We ran LDA on tetragonal (P42/nmc) ZrO2 with Gd on 12.5% of the cation sites and F on 6.25% of the anion sites (stress-free, one quasi-random Zr28Gd4O60F4 cell) (remark: the same calculation in r2SCAN+rVV10 missed its lab check) and found that its ΔE relative to the polar Pca2_1 phase is -6.7 meV per formula unit.
When the reaction SiOC(CH3)(CHC(CH3)(O))* → acac* + Si* on Pt(111) (acac: acetylacetonate) is calculated with harmonic transition-state theory on rev-vdW-DF2 (remark: this method missed its lab check on barriers), the 200 °C forward rate constant, log10(k/s⁻¹) is 4.0, the 300 °C forward rate constant, log10(k/s⁻¹) is 5.7, the 400 °C forward rate constant, log10(k/s⁻¹) is 7.0 and the log10 kb (s⁻¹ per site, unit coverages) at 300 °C is 11.4.
We ran r²SCAN+rVV10 on a C atom (in a molecule with no bond to the surface; bonded to 3 H and N; C-N 1.44 Å; one of 8 alike) of intact adsorbed Ta(NMe2)5 on bare NiAl(110) (coverage 1.08 per nm²) and found that its shortest C–H bond length is 1.09 Å, its distance from C to its farthest bonded H neighbor is 1.11 Å and its vertical position with respect to the top non-H surface atom prior to adsorption is 3.4 Å.
We ran DD-r²SCAN on Pb on Cd's site in zinc-blende CdTe in F-43m (net spin 0 μB at charge +2 and 1 μB at charge +1) (remark: such values missed their lab check) and found that its vertical optical emission energy, conduction band to defect, charge +2 before capture is 1.39 eV and its vertical optical ionization energy, hole to the valence band, initial charge state +2 is 0.41 eV.